Simulation summary

formula	symmetry	case	theory	remark	result	measured
Ac1 Cs1 S2	R-3m	As_S defect, 1-in-14 replacement	HSE06	-	substitution energy E_sub 3.24 eV	-
Ni4 Ru1	I4/m	C_i^× defect, simulation box of 30 atoms	r2SCAN	-	largest displacement of a host atom 0.171 Å	-
(001)-oriented Co1 Nb2 Si2 surface	C2/m	15.9-Å-thick slab	PBEsol	-	vacuum work function 3.97 eV	-
MgCdSSe	Pm	(010) surface, 10.4 Å film	r2SCAN	-	electron affinity χ 3.72 eV	-
Ag2 Al2 S1 Te3	C2	Sb_S defect, 1-in-6 replacement	HSE06	-	substitution energy E_sub 2.30 eV	-
ordered Cs0.4Li0.6At	C2/m	-	HSEsol	-	electron band mass 0.25 m_0	-
Al3 Ge2 Ni1 Y3	P31m	-	HISS+SOC	-	electronic DOS in a window of about ±0.4 eV centered on the Fermi energy 0.361 states/eV per atom	-
(10-10)-oriented ordered Sn0.5Ge0.25Si0.25 surface	P-3m1	11.0 Å thick hydrogen-passivated film	r2SCAN	-	slab thickness between the outermost non-H nuclei 9.021 Å; shortest distance between non-H atoms 2.415 Å	-
Ga1 In1 O4 Zn1	R3m	Na_Ga defect, 1-in-4 replacement	B1WC	-	calculated E_gap (HOMO-LUMO) 0.000 eV; total spin magnetic moment of the cell 2 μ_B; maximum spin magnetic moment on a single atom 0.243 μ_B	-
(010)-oriented α-Li2IrO3 surface	C2/m	4.2-Å-thick slab	SevenNet-l3i5 (machine-learned potential)	-	γ_surf 1.87 J m⁻²	-
stishovite (SiO2)	P42/mnm	(110) surface, 8.9 Å film	MVS	-	electron affinity χ 3.35 eV	SiO2 (amorphous): electron affinity 0.9 eV (298 K)
(11-20)-oriented Cu2 K1 Na1 Te2 surface	P-3m1	11.0-Å-thick slab	r2SCAN	-	γ_surf 0.43 J m⁻²	-
V7W2Mo2	C2/m	(100) surface, 5.4 Å film	PBEsol	-	electronic DOS in a window of about ±0.2 eV centered on the Fermi energy 1.482 states/eV per atom	-
(001)-oriented Mo8 Ta2 W1 surface	C2/m	20.5-Å-thick slab	r2SCAN	-	γ_surf 3.54 J m⁻²	-
Cs1 Ga1 Se2	C2/c	Bi_Se defect, 1-in-16 replacement	r2SCAN	-	substitution energy E_sub 2.53 eV	-
Cu4 Ge2 S2 Se1 Te3	P1	-	rMS-RPBEl	doubtful: it includes the strain energy of another functional's geometry	mixing energy relative to Cu2GeSSe2 and Cu2GeSTe2 in the Imm2 structure 6.931 meV atom⁻¹	-